Calculated properties

With r2SCAN+rVV10, we obtain for Sb$_3$O$_2$F$_5$ (P2/c, monoclinic) a D$_{calc}$ of 5.01 g/cc.

Calculations on CuCa$_2$Sr (Cmcm, orthorhombic) with r²SCAN yield a D$_{calc}$ of 2.71 g/cc.

Calculations on BiSnIn (I4mm, tetragonal) with r2SCAN+rVV10 yield a D$_{calc}$ of 8.77 g/cc.

Calculations on CaSr$_{12}$Ba$_3$ (P4/mmm, tetragonal) with r²SCAN yield a D$_{calc}$ of 2.68 g/cc.

With r2SCAN+U, we obtain for FeYbLiF$_6$ (P$\bar{1}$, triclinic) a D$_{calc}$ of 5.24 g/cc.

With r²SCAN, we obtain for V4MoSb4 (I4/m) a D$_{calc}$ of 7.42 g/cc.

Calculations on NiC$_6$N$_2$H$_4$Br$_2$ (Pmc2$_1$, orthorhombic) with r2SCAN+rVV10 yield a D$_{calc}$ of 2.58 g/cc.

With r²SCAN, we obtain for Ga$_8$YCa$_2$ (Immm, orthorhombic) a D$_{calc}$ of 5.30 g/cc.

Calculations on AlCoLa$_2$O$_6$ (R$\bar{3}$, rhombohedral) with r2SCAN+U yield a D$_{calc}$ of 6.99 g/cc.

Calculations on Pd3VSe4 (P-43m) with r2SCAN+rVV10 yield a D$_{calc}$ of 5.90 g/cc.

With r²SCAN, we obtain for Rh$_2$NiSc$_6$ (Fmmm, orthorhombic) a D$_{calc}$ of 5.14 g/cc.

Calculations on NbMnSr$_2$O$_6$ (C2/c, monoclinic) with r2SCAN+U yield a D$_{calc}$ of 5.55 g/cc.

Calculations on Sn$_4$Ag$_3$PdBa$_2$ (P$\bar{4}$m2, tetragonal) with r²SCAN yield a D$_{calc}$ of 7.44 g/cc.

With r²SCAN, we obtain for PZT 60/40 (Cmm2, orthorhombic) a D$_{calc}$ of 7.83 g/cc.

With r²SCAN, we obtain for AgZn2F6 (P42/mnm) a D$_{calc}$ of 5.22 g/cc.

Calculations on Ga$_{10}$PtCa$_2$ (I4/mmm, tetragonal) with r²SCAN yield a D$_{calc}$ of 6.47 g/cc.